Compound & Symmetry & System & Theory & Remark & Result \\
\hline
monoclinic Ba$_2$CaGe$_2$N$_2$ & P2$_1$/m & - & r²SCAN & - & E$_f$ -0.79 eV/atom \\
Ru2Si & Pnma & (010) surface & r²SCAN+rVV10 & - & WF 4.89 eV \\
trigonal SnSiTe$_3$ & P$\bar{3}$1m & - & r²SCAN+rVV10 & - & cell volume per atom 31.5 Å³ per atom \\
monoclinic Ag$_2$SnSeS$_2$ & Cc & - & HSE & - & E$_f$ -0.33 eV/atom \\
SiTe & Cmc21 & - & r²SCAN+rVV10 & - & lattice contribution to the thermal conductivity at 300 K, maximized over direction (Boltzmann equation, r2SCAN functional) 13.85 W m⁻¹ K⁻¹ \\
Li2LaGa4 & R-3m & - & r²SCAN with the coupling to phonons & - & Sommerfeld coefficient γ (r2SCAN, SOC-corrected where applicable) 4.41 mJ/(mol K²) \\
Nb3Rh7 & Cmmm & - & r²SCAN & - & rigidity modulus 124 GPa; E 321 GPa \\
monoclinic MgBe$_2$Te$_3$ & Cc & - & r²SCANh & - & cell volume per atom 25.9 Å³ per atom \\
monoclinic NaNdFeWO$_6$ & P2$_1$ & - & r²SCAN+U & 4f moments left out & total magnetic moment per atom 0.00 μB/atom \\
Fe6Si2B & P-62m & (10-11) surface & r²SCAN & - & surface energy σ 2.40 J/m² \\
hexagonal Zr$_5$Sn$_3$B & P6$_3$/mcm & - & r²SCAN & - & crystallographic density D$_x$ 7.40 g/cm3; energy relative to competing phases -33 meV atom⁻¹; crystal binding energy relative to isolated atoms 5.65 eV/atom; DOS at E$_F$ 0.54 per eV per atom \\
monoclinic CaBi$_2$O$_4$ & C2/m & - & r²SCAN+rVV10 & - & lattice thermal conductivity along the a axis at 300 K from the Boltzmann transport equation with r2SCAN 2.80 W m⁻¹ K⁻¹; κ$_{ph}$(300 K) parallel to b from the Peierls–Boltzmann equation at the r²SCAN level 6.35 W m⁻¹ K⁻¹; r2SCAN BTE lattice thermal conductivity along c at 300 K 3.21 W m⁻¹ K⁻¹; phonon MFP at 50% of cumulative κ$_L$ at 300 K from the Boltzmann transport equation with r2SCAN 14.4 nm; isotopically pure average lattice thermal conductivity at 300 K (r2SCAN, BTE) 4.10 W m⁻¹ K⁻¹; τ$_{4ph}$⁻¹/τ$_{tot}$⁻¹ for heat-carrying modes (r2SCAN-BTE, T = 300 K) 10.9 % \\
Ca7Sb3N2 & I4/mmm & - & r²SCAN & - & cell volume per atom 24.8 Å³ per atom \\
monoclinic Mg$_5$ZnO$_6$ & C2/m & (1 0 $\bar{1}$) slab & r²SCAN+U & - & surface energy σ 1.04 J/m² \\
cubic thallium tantalum selenide & I$\bar{4}$3m & (1 1 0) slab & r²SCAN+rVV10 & - & VBM depth below vacuum 5.41 eV \\
monoclinic MnNi$_3$Ga & C2/c & - & r²SCAN+DMFT at 600 K with a fixed double counting & - & light transmittance τ$_v$ (metal film, thickness 10 nm, DMFT) 24 %; energy gap of the paramagnetic phase in the DMFT optical-response calculation 0.0 eV; DMFT optical spectral weight below 0.5 eV relative to band theory 103 %; optical absorption coefficient α at λ = 5000 nm (DMFT) 30.1 per μm; reflectivity at 5000 nm (DMFT) 85 %; solar absorptance α$_s$ of a planar surface (DMFT) 37 % \\
orthorhombic Hf$_3$C$_2$N & Immm & - & GGA-PBEsol & - & total magnetic moment per atom 0.00 μB/atom \\
hexagonal BaNbS$_3$ & P6$_3$/mmc & (11$\bar{2}$0) slab & r²SCAN & - & WF 4.18 eV \\
ScPtAl & P-62m & - & GGA-PBEsol & - & bulk modulus 136 GPa \\
gadolinium zirconate pyrochlore & - & (1 1 1) slab & r²SCAN & may be polar & surface energy σ 1.50 J/m² \\
KAgHfTe3 & P21/m & - & r²SCAN & - & E$_f$ -0.92 eV/atom \\
monoclinic RuIr$_2$Te$_6$ & C2/m & (2 0 1) slab & r²SCAN & - & surface energy σ 0.62 J/m² \\
orthorhombic Ba$_2$Ta$_2$O$_7$ & Cmcm & (0 1 0) slab & r²SCAN & - & VBM depth below vacuum 7.08 eV \\
tetragonal TiCuSiAs & P4/nmm & (1 1 1) slab & GGA-PBEsol & - & surface energy σ 1.50 J/m² \\
tetragonal ScV$_2$Al$_4$ & I4/mmm & - & r²SCAN & - & CIELAB a* − b* -11.5 \\
rhombohedral CdMn$_2$SnO$_6$ & R3 & - & r²SCAN, with HSE06's ε∞ & - & low-frequency dielectric constant 16.4 \\
orthorhombic Sc$_3$Ga$_3$Al & Cmcm & - & r²SCAN & - & cell volume per atom 19.1 Å³ per atom \\
triclinic MgTa$_4$VO$_{12}$ & P1 & - & r²SCAN+U & - & cell volume per atom 12.1 Å³ per atom \\
rhombohedral In$_6$Pb & R$\bar{3}$ & (10$\bar{1}$0) slab & r²SCAN & perhaps lowered by a distortion & surface energy σ 0.33 J/m² \\
orthorhombic Cu$_2$SiTe$_2$Se & Cmc2$_1$ & (0 2 1) slab & r²SCAN & may be polar & surface energy σ 0.33 J/m² \\
tetragonal AgCuHgSiS$_4$ & I$\bar{4}$ & (1 1 0) slab & r²SCAN+rVV10 & - & surface energy σ 0.61 J/m² \\
rhombohedral Na$_6$InSn$_2$ & R$\bar{3}$m & - & r²SCAN & - & total magnetic moment per atom 0.00 μB/atom \\